Calculated properties

compound & space group & functional & Fermi-level DOS projected onto V 3d orbitals (per eV per V atom) & Fermi-level DOS projected onto Mn 3d orbitals (per eV per Mn atom) & Fermi-level DOS projected onto Co 3d orbitals (per eV per Co atom) & Fermi-level DOS projected onto Ir 5d orbitals (per eV per Ir atom) & Fermi-level DOS projected onto Ga 4s orbitals (per eV per Ga atom) & Fermi-level DOS projected onto Ga 4p orbitals (per eV per Ga atom) \\
\hline
V2MnCoIr2Ga2 & P-4m2 & r2SCAN meta-GGA & 0.85 & 0.82 & 0.17 & 0.38 & 0.021 & 0.13 \\